DFT results

CuAu-I ordered InGaAs2 (P-4m2), Zn on Ga's site next to a vacancy of As, In and Ga in alternate (001) planes (the real alloy is mostly random), charge +2, atom: As with 1 Zn at 2.40 Å, 1 Ga at 2.45 Å and 2 In at 2.61 to 2.64 Å, 2.4 Å from the defect by HSE06 ΔSCF on r2SCAN geometries (remark: such values missed their lab check; one k-point can split like atoms by about 0.3 eV) => core-level As 3d binding-energy shift (relative to the perfect crystal) 0.20 eV
zincblende AlAs (F$\bar{4}$3m, no. 216), Si substitutional on Al adjacent to an Al vacancy, charge -2, atom: As with 1 Si at 2.33 Å and 2 Al at 2.46 Å, 2.3 Å from the defect by PBEsol ΔSCF on r2SCAN geometries (remark: such values missed their lab check; one k-point can split like atoms by about 0.3 eV) => core-level As 3d binding-energy shift (relative to the perfect crystal) -0.81 eV
zinc-blende GaAs (F-43m), Mg on Ga's site next to Sn on Ga's site, charge 0, atom: As with 2 Ga at 2.43 Å, 1 Mg at 2.55 Å and 1 Sn at 2.57 Å, 2.6 Å from the defect by r2SCAN ΔSCF (remark: such values missed their lab check; one k-point can split like atoms by about 0.3 eV) => core-level As 3d binding-energy shift (relative to the perfect crystal) -0.13 eV, initial-state part of the As 3d shift (relative to the perfect crystal) -0.17 eV, final-state (screening) part of the As 3d shift (relative to the perfect crystal) 0.04 eV
wurtzite GaN, As substitutional on N adjacent to a Ge substitutional on Ga, charge +1, atom: As with 1 Ge at 2.24 Å and 3 Ga at 2.27 to 2.28 Å, part of the defect by HSE06 ΔSCF on r2SCAN geometries (remark: such values missed their lab check) => core-level As 3d binding-energy shift (relative to As on Ga's site at charge +2) -4.28 eV